Calculated properties

Crystal & System & Functional & Remark & ²⁷Al isotropic hyperfine coupling constant [MHz] & b(²⁷Al) = (A$_{∥}$ − A$_{iso}$)/2 [MHz] \\
\hline
alpha-Al$_{2}$O$_{3}$ & C dopant on an O site neighboring a C dopant on an O site, charge +1, spin 1/2, about C1 symmetry, nucleus: Al with 5 O at 1.84 to 2.02 Å and 1 C at 2.10 Å, 3.0 Å from the atom with the most spin & DD-PBE0 on HSE06 geometries & the isotropic part lacks core polarization & 162 & 11.4 \\
AlN & missing N atom neighboring a Sc dopant on an Al site, charge +2, spin 1/2, about Cs symmetry, nucleus: Al with 4 N at 1.88 to 1.93 Å, 5.36 Å from the atom with the most spin, mean of 2 alike & PBEsol on HSE06 geometries & rough, as it's sensitive to the k-mesh; the isotropic part lacks core polarization & 13.6 & 0.72 \\